Simulation summary

When gaseous Fe(CO)(NO)2 (name: carbonyldinitrosyliron) is calculated with ωB97M-V//ωB97X-D3(BJ) (remark: spin-contaminated), the energy of the relaxed anion relative to the anion at the neutral geometry is -0.19 eV.